{"compound": "CaZnPH", "space_group": "P63mc", "system": "(11-20) surface, 9.9 Å film", "method": "PET-OMAD-S (machine-learned potential)", "surface energy σ [J/m^2]": 0.8}
{"compound": "Ta6Nb", "space_group": "C2/m", "system": "(100) surface, 15.4 Å film", "method": "r2SCAN+SOC", "remark": "doubtful: it includes the strain energy of another functional's geometry", "surface energy σ [J/m^2]": 2.8}